First-principles data

Formula & Symmetry & Case & Functional & Result & observed \\
\hline
W4S7Te & Cm & -1.6% uniaxial strain along [100] & PBE+D3(BJ) & theoretical VBM–CBM gap 0.93 eV & - \\
monoclinic Na$_{3}$BN$_{2}$ & #14 & under biaxial strain of -1.6% in the (100) plane & r2SCAN meta-GGA & theoretical VBM–CBM gap 2.34 eV & - \\
monoclinic La$_{2}$Pd$_{2}$ZnSn & #7 & under biaxial strain of +2.4% in the (100) plane & DFT (PBEsol) & cell volume per atom 22.8 Å^3/atom & - \\
cubic InN & - & - & PW91 & B$_{0}$ 124 GPa & InN (wurtzite, P63mc): bulk modulus 139 GPa (from measured elastic constants) \\
In4GaSb5 & Imm2 & +3.6% shear strain between [010] and [100] & DFT (PBEsol) & E$_{strain}$ 1.926 meV atom⁻¹; tangential stress 0.530 GPa & - \\
trigonal AuCu$_{5}$Cl$_{6}$ & #156 & - & DFT-LDA & m$_{h}$* (harmonic average over directions) 1.170 mₑ & - \\
tetragonal CdAs$_{2}$ & #98 & under biaxial strain of +1% in the (001) plane & PBEsol+D3(BJ) & E$_{strain}$ 0.833 meV atom⁻¹; avg. in-plane stress (+ = tension) 0.622 GPa & - \\
hexagonal Hf$_{2}$Mo$_{2}$CN$_{3}$ & #187 & +1.5% [11-20] uniaxial strain & DFT (PBEsol) & a-axis length 2.978 Å; lattice constant c 11.32 Å; ρ 11.42 g/cm3; average nearest-neighbor distance ⟨d$_{NN}$⟩ 2.223 Å; d$_{min}$(Hf–first shell) 2.239 Å; largest Hf–ligand distance in the first coordination shell 2.255 Å & - \\